[r²SCAN molecular dynamics] α-quartz SiO2(0001) (9.7 geminal silanols per nm²) with 6.3 OH per nm² replaced by Cl, one impact of a neutral 50 eV Ar atom, incident along the normal, aimed at a point 0.1 Å from the highest Si atom, on a line that passes 1.97 Å from Cl 2.7 Å above the top and 1.32 Å from H 1.7 Å above the top, slab at 0 K, at the moment of the greatest force on the projectile (remark: the total energy wasn't well conserved; one trajectory, not a mean): kinetic energy E_kin of the bombarding particle = 12.42 eV